1. Mg4Ga2Sn3 (P-1, no. 2): r²SCAN nearest neighbours (Mg–Sn) 2.90 Å, nearest neighbours (Mg–Ga) 3.00 Å